First-principles data

Calculations on a B atom (in BCl2; bonded to 2 Cl, and to F of the surface) of reacted BCl3 (split into BCl2F (with F from the slab, with no bond to the surface) and Cl (on Al)) on AlN(10-10), with one F on each top Al and one H on each top N (areal coverage of 1.08 per square nanometer) with r²SCAN on r²SCAN+rVV10 geometries (remark: other products may be lower) yield a Bader charge of B (ground state) of 2.21 e, a Bader charge of B (with the core hole, counting its charge) of 1.23 e and an adsorbate's gain of Bader electrons with the core hole (which overstates the charge transfer) of 0.34.
With binary-encounter-Bethe (BEB) theory on G0W0 levels//ωB97X-D3(BJ), we obtain for gaseous In(C5Me5) (name: (pentamethylcyclopentadienyl)indium) (remark: not checked against measurements) a total electron-impact ionization cross section at 50 eV of 30.9 Å², a total electron-impact ionization cross section at 70 eV of 32.2 Å², a total electron-impact ionization cross section at 100 eV of 31.0 Å², a total electron-impact ionization cross section at 200 eV of 24.4 Å², a total electron-impact ionization cross section at 500 eV of 14.3 Å² and a total electron-impact ionization cross section at 1000 eV of 8.69 Å².